Simulation summary

| Formula | Case | Theory | Remark | Cation–anion polar displacement along the film normal in cation plane 1 [Å] | Cation–anion polar displacement along the film normal in cation plane 2 [Å] | Cation–anion polar displacement along the film normal in cation plane 3 [Å] | Cation–anion polar displacement along the film normal in cation plane 4 [Å] | Cation–anion polar displacement along the film normal in cation plane 5 [Å] | Cation–anion polar displacement along the film normal in cation plane 6 [Å] |
|---|---|---|---|---|---|---|---|---|---|
| short-circuited Pt(001)/BaTiO<sub>3</sub>(001)/Pt(001) capacitor with a tetragonal P4mm film | 25 cation planes thick, ending in TiO2, fcc Pt strained to fit the film, abrupt single-domain model, planes counted from the interface that the polarization points away from | r2SCAN+rVV10 | not checked against measurements | 0.03 | 0.11 | 0.12 | 0.10 | 0.12 | 0.10 |
| a shorted capacitor of wurtzite AlN (0001) between Al(001) electrodes | 8 cation planes thick, fcc Al strained to fit the film, abrupt single-domain model, planes counted from the interface that the polarization points away from | r2SCAN+rVV10 | not checked against measurements; an electrode reconstructed | 0.58 | 0.59 | 0.59 | 0.59 | 0.59 | 0.59 |
| w-AlN(0001) parallel-plate capacitor (CoAl(110) plates, shorted, V = 0) | film thickness 8 cation planes, CsCl-type CoAl electrodes strained to the film, sharp interfaces, single domain, plane index increasing in the direction of P | r2SCAN+rVV10 | not checked against measurements | 0.59 | 0.59 | 0.60 | 0.60 | 0.60 | 0.60 |
| wurtzite Al<sub>0.86</sub>Sc<sub>0.14</sub>N(0001) capacitor with short-circuited Mo(111) electrodes | 8 cation planes thick, ordered alloy with zigzag chains of the rarer cation, bcc Mo strained to fit the film, abrupt single-domain model, planes counted from the interface that the polarization points away from | r2SCAN+rVV10 | not checked against measurements; the electrode is strained by up to 5.8% | 0.55 | 0.55 | 0.56 | 0.55 | 0.55 | 0.57 |